{"compound": "Ir₃SmB", "space_group": "#221", "system": "(001) biaxial strain, ε = -1.5%", "method": "PBEsol+U+SOC", "total magnetic moment per atom [Bohr magnetons per atom]": 1.0}
{"compound": "corundum-type V₂O₃", "space_group": "#167", "system": "+3.38% shear, axes [0001] and [11-20]", "method": "GGA-PBEsol", "total magnetic moment per atom [Bohr magnetons per atom]": 0.4}
{"compound": "Sc3CoPt2", "space_group": "P4/mmm", "system": "+1.5% biaxial strain in the (001) plane", "method": "GGA-PBEsol", "remark": "doubtful", "total magnetic moment per atom [Bohr magnetons per atom]": 0.1}
{"compound": "UNa₂S₃", "space_group": "#12", "method": "mBEEF", "remark": "doubtful: the cell isn't fully relaxed", "total magnetic moment per atom [Bohr magnetons per atom]": 0.3}
{"compound": "Ag2ReF6", "space_group": "P-3m1", "method": "AM05", "total magnetic moment per atom [Bohr magnetons per atom]": 0.3}
{"compound": "Cu₃Co", "space_group": "#139", "method": "HSE06 hybrid DFT", "total magnetic moment per atom [Bohr magnetons per atom]": 0.5}
{"compound": "HfMn₂TeO₈", "space_group": "#65", "system": "magnetic moments reversed on every other (001) plane", "method": "HSE06 hybrid DFT", "total magnetic moment per atom [Bohr magnetons per atom]": 0.0}
{"compound": "TaMnCu6", "space_group": "P4/mmm", "system": "on the lattice of TaMnNi6", "method": "HSE06 hybrid DFT", "total magnetic moment per atom [Bohr magnetons per atom]": 0.4}